Task: estimate the r²SCAN result for the (100) surface plane of Ta$_{4}$Co$_{5}$ (I4/mmm) (8.0 Å thick layer) (remark: doubtful: it includes the strain energy of another functional's geometry).
Answer: E$_{surf}$ 3.28 J/m²

Task: estimate the r2SCAN+rVV10 result for the (100) surface plane of CoPt$_{2}$Ni (I4/mmm) (9.4 Å thick layer) (remark: doubtful: it includes the strain energy of another functional's geometry).
Answer: E$_{surf}$ 2.58 J/m²

Experimentally, Ga (Cmce) has a mean surface energy of 0.77 J/m² (293 K).
Task: estimate the GGA-PBEsol result for the (010) surface of Ga (Cmcm) (16.0 Å film).
Answer: E$_{surf}$ 0.72 J/m²

Task: estimate the GGA-PBEsol result for the (100) surface plane of Ti$_{2}$NiZn$_{5}$ (I4/mmm) (3.8 Å thick layer).
Answer: E$_{surf}$ 1.64 J/m²

Task: estimate the GGA-PBEsol result for a (11-20)-oriented surface of Al6Cu2CoRh (P3m1, #156) (slab thickness = 6.1 Å).
Answer: E$_{surf}$ 1.67 J/m²

Q: What does HSEsol give for the (001) surface plane of RbZnI$_{3}$ (C2/m) (17.5 Å thick layer) (remark: doubtful: it includes the strain energy of another functional's geometry)?
A: The E$_{surf}$ is 0.04 J/m².

Q: What does r2SCAN+SOC give for the (11$\bar{2}$0) surface plane of Hf$_{2}$Ta$_{2}$C$_{3}$ (R3m) (8.0 Å thick layer) (remark: doubtful: it includes the strain energy of another functional's geometry)?
A: The E$_{surf}$ is 3.31 J/m².

Task: estimate the GGA-PBEsol result for the (010) surface plane of Ca$_{3}$Cu$_{4}$Si$_{2}$ (C2/m) (6.0 Å thick layer).
Answer: E$_{surf}$ 1.23 J/m²

Task: estimate the PET-OMat-S+D3(BJ) (machine-learned potential) result for the (100) surface plane of KNaCdSnS$_{4}$ (I$\bar{4}$) (17.4 Å thick layer).
Answer: E$_{surf}$ 0.44 J/m²

Task: estimate the HSE06 result for the (11$\bar{2}$0) surface plane of Li$_{2}$MgZnN$_{2}$ (R3m) (5.2 Å thick layer).
Answer: E$_{surf}$ 1.37 J/m²

Task: estimate the LDA result for the (100) surface plane of CsTlCu$_{2}$Cl$_{4}$ (I222) (14.7 Å thick layer) (remark: doubtful: it includes the strain energy of another functional's geometry).
Answer: E$_{surf}$ 0.20 J/m²

Q: What does MACE-MPA-0 (machine-learned potential) give for the (100) surface plane of Sc$_{2}$Ti$_{2}$Sn$_{2}$O (I4/mmm) (4.1 Å thick layer)?
A: The E$_{surf}$ is 1.19 J/m².

Task: estimate the MEAM (force field) result for the (001) surface plane of Co$_{4}$Pt$_{3}$ (I4/mmm) (12.5 Å thick layer).
Answer: E$_{surf}$ 2.22 J/m²

Task: estimate the HSE06 result for the (110) surface plane of MgYHgTl (F$\bar{4}$3m) (7.6 Å thick layer) (remark: doubtful: it includes the strain energy of another functional's geometry).
Answer: E$_{surf}$ 0.77 J/m²

Task: estimate the PET-OMAD-S (machine-learned potential) result for the (001) surface plane of MgYGe (I4/mmm) (15.1 Å thick layer).
Answer: E$_{surf}$ 0.85 J/m²

Q: What does PET-MAD-S 1.6 (machine-learned potential) give for the (001) surface plane of Au$_{3}$Ag$_{2}$In$_{2}$ (P$\bar{1}$) (6.6 Å thick layer)?
A: The E$_{surf}$ is 0.84 J/m².

Q: What does HSE06 give for the (010) surface plane of HfNb$_{11}$ (Cmmm) (7.0 Å thick layer) (remark: doubtful: it includes the strain energy of another functional's geometry)?
A: The E$_{surf}$ is 2.31 J/m².

Q: What does optPBE-vdW give for the (001) surface plane of CuTeSe (P2$_{1}$3) (9.4 Å thick layer)?
A: The E$_{surf}$ is 0.30 J/m².

Q: What does LDA give for the (001) surface plane of KZrF$_{5}$ (Immm) (9.1 Å thick layer) (remark: doubtful: it includes the strain energy of another functional's geometry)?
A: The E$_{surf}$ is 0.20 J/m².

Q: What does r²SCAN give for the (100) surface of Lu2TlF7 (Cmmm) (13.7 Å film)?
A: The E$_{surf}$ is 0.49 J/m².

Q: What does r²SCAN give for the (10-10) surface of Sr2Au3Ga6 (P-62m) (13.6 Å film)?
A: The E$_{surf}$ is 0.82 J/m².

Q: What does optB86b-vdW give for the (100) surface of BaAu2GaAl (P4/nmm) (9.2 Å film) (remark: doubtful: it includes the strain energy of another functional's geometry)?
A: The E$_{surf}$ is 0.91 J/m².

Task: estimate the HISS result for the (110) surface plane of half-Heusler HfPtPb (9.1 Å thick layer) (remark: doubtful: it includes the strain energy of another functional's geometry).
Answer: E$_{surf}$ 1.76 J/m²

Q: What does r²SCAN give for the (110) surface plane of Hf$_{5}$In$_{3}$ (P4/mmm) (6.5 Å thick layer)?
A: The E$_{surf}$ is 1.67 J/m².

Task: estimate the HSE06 result for the (010) surface plane of La$_{6}$NSe$_{3}$S$_{2}$ (C2/m) (12.3 Å thick layer) (remark: doubtful: it includes the strain energy of another functional's geometry).
Answer: E$_{surf}$ 0.87 J/m²

Task: estimate the PBEsol+D3(BJ) result for the (100) surface of BaZnIn3 (I4mm) (4.7 Å film) (remark: doubtful: it includes the strain energy of another functional's geometry).
Answer: E$_{surf}$ 0.98 J/m²

Q: What does TM give for the (100) surface of Sn2Te5 (C2/m) (5.8 Å film) (remark: doubtful: it includes the strain energy of another functional's geometry)?
A: The E$_{surf}$ is 0.14 J/m².

Q: What does MEAM (force field) give for the (100) surface plane of Co$_{3}$Pt (I4/mmm) (5.4 Å thick layer)?
A: The E$_{surf}$ is 2.30 J/m².

Task: estimate the HSE06 result for the (010) surface of V3W3Mo2 (Immm) (8.7 Å film) (remark: doubtful: it includes the strain energy of another functional's geometry).
Answer: E$_{surf}$ 3.31 J/m²

Q: What does MEAM (force field) give for the (100) surface plane of Mn$_{2}$Fe (C2/m) (4.3 Å thick layer)?
A: The E$_{surf}$ is 1.67 J/m².

Task: estimate the HSE12s result for the (10$\bar{1}$0) surface plane of Hf$_{3}$N (R$\bar{3}$c) (8.0 Å thick layer) (remark: doubtful: it includes the strain energy of another functional's geometry).
Answer: E$_{surf}$ 2.34 J/m²

Task: estimate the PET-OMat-S (machine-learned potential) result for the (100) surface plane of NbRhNi (Amm2) (5.8 Å thick layer).
Answer: E$_{surf}$ 2.30 J/m²